Computed values

formula  symmetry  case  method  result
TiNi$_2$Si  No. 194  with the lattice vectors of ScNi$_2$Si  r2SCAN meta-GGA  electronic density of states near the Fermi level (within about 0.2 eV) 0.861 states/eV per atom
CoPt2Ni  P2/m  -1.2% biaxial strain in the (001) plane  HSE06 hybrid DFT  electronic density of states near the Fermi level (within about 0.2 eV) 0.274 states/eV per atom; near-E$_F$ spin polarization -1.11 %; maximum atom-resolved spin moment 2.243 μ_B; strain energy 5.631 meV per atom; average in-plane stress (σ$_{xx}$ + σ$_{yy}$)/2 (tensile > 0) -5.645 GPa
Zr$_2$Ru  No. 139  -  r2SCAN meta-GGA  electronic density of states near the Fermi level (within about 0.2 eV) 0.890 states/eV per atom; mean Fermi speed 3.658 10⁵ m/s; intraband plasma frequency ω$_p$ (isotropic average) 4.532 eV; in-plane Drude plasma frequency 5.104 eV; free-carrier plasma energy in the c direction 3.082 eV; bulk resistivity × MFP, directional mean 10.33 10⁻¹⁶ Ω m²
Ta$_3$Zr$_2$CN$_4$  No. 156  with the lattice vectors of Ta$_3$Nb$_2$CN$_4$  GGA-PBEsol  electronic density of states near the Fermi level (within about 0.2 eV) 0.473 states/eV per atom
TaPd  No. 129  +3% (001) biaxial strain  optB88-vdW  electronic density of states near the Fermi level (within about 0.2 eV) 0.656 states/eV per atom; mean Fermi speed 3.945 10⁵ m/s; strain energy 25.86 meV per atom; average in-plane stress (σ$_{xx}$ + σ$_{yy}$)/2 (tensile > 0) 7.964 GPa
PdAgO2  Pmna  -  GGA-PBEsol  electronic density of states near the Fermi level (within about 0.2 eV) 0.534 states/eV per atom
Sc$_2$Au$_3$Ag  No. 99  -  HSE06 hybrid DFT  electronic density of states near the Fermi level (within about 0.2 eV) 0.290 states/eV per atom
TaZr$_2$S$_6$  No. 164  with the lattice vectors of TaZr$_2$Se$_6$  rVV10  electronic density of states near the Fermi level (within about 0.2 eV) 0.372 states/eV per atom